DFT results

Gd2GaAlO6 [R3] by MACE-MPA-0 (machine-learned potential) -> lowest ω_opt(Γ) (< 0 if imaginary) 123.9 cm^-1
YAl5N6 [P-3m1], under 8 GPa pressure by GGA-PBEsol -> volume 9.0 Å³ per atom
Ho8FeGa3 [P6_3mc] by GGA-PBE -> volume 24.7 Å³ per atom
MnCoNi2 [Pmmm], +1.5% (010) biaxial strain by PET-OMat-S (machine-learned potential) -> strain energy per atom 2.394 meV atom⁻¹, average of the two in-plane principal stresses (tension taken as positive) 2.128 GPa
TiW2NbO8 [P2/m], +1% (010) biaxial strain by GGA-PBEsol -> volume 11.2 Å³ per atom
Ta3Co8Al [C2/m], at 4.5 GPa by PW91 -> computed energy gap 0.00 eV
Ta2Mo2SeTe7 [Pm], +2.25% (001) biaxial strain by rVV10 -> near-Fermi-level density of states (DOS, window half-width ≈ 0.4 eV) 0.505 states/eV per atom, strain energy per atom 10.66 meV atom⁻¹, average of the two in-plane principal stresses (tension taken as positive) 2.832 GPa
rock-salt HfC [Fm-3m], -1.5% biaxial strain in the (110) plane by MACE-MPA-0 (machine-learned potential) -> lowest ω_opt(Γ) (< 0 if imaginary) 398.4 cm^-1